{"compound": "Zn2CdBe4STe6", "space_group": "Cm", "method": "PET-MAD-S 1.6 (machine-learned potential)", "formation energy [eV/atom]": -0.56}
{"compound": "HfSiO4", "space_group": "Cmmm", "observed": "HfSiO4 (hafnon (zircon structure), I41/amd): formation enthalpy = -2050.6 kJ/mol (298 K, drop solution calorimetry)", "method": "SevenNet-l3i5 (machine-learned potential)", "formation energy [eV/atom]": -2.92}
{"compound": "SrTiNiAs2", "space_group": "F222", "method": "BEEF-vdW", "remark": "doubtful: it includes the strain energy of another functional's geometry", "formation energy [eV/atom]": -0.80}
{"compound": "AcCd2BiO6", "space_group": "R3", "system": "R3 order with 40% unlike pairs", "method": "HSE", "formation energy [eV/atom]": -1.58}
{"compound": "MgAg6Al", "space_group": "P4/mmm", "method": "r²SCAN", "formation energy [eV/atom]": -0.08}
{"compound": "Pt3SeS3Te2", "space_group": "P3m1", "method": "LDA", "remark": "doubtful: it includes the strain energy of another functional's geometry", "formation energy [eV/atom]": -0.41}
{"compound": "BaNiS3", "space_group": "P63/mmc", "method": "LDA", "remark": "doubtful: it includes the strain energy of another functional's geometry", "formation energy [eV/atom]": -1.07}
{"compound": "Cr2MoAu12", "space_group": "I4/m", "method": "GGA-PBEsol", "formation energy [eV/atom]": 0.10}
{"compound": "Ir5CoNi2", "space_group": "I4/mmm", "method": "SOGGA", "formation energy [eV/atom]": 0.10}
{"compound": "Nb2Ru3Sn2", "space_group": "R3m", "method": "LAK", "remark": "doubtful: it includes the strain energy of another functional's geometry", "formation energy [eV/atom]": -0.36}
{"compound": "TaB3", "space_group": "R-3m", "method": "GGA-PBEsol", "formation energy [eV/atom]": -0.52}
{"compound": "Li5AgSe4", "space_group": "C2/m", "method": "SevenNet-l3i5 (machine-learned potential)", "formation energy [eV/atom]": -0.83}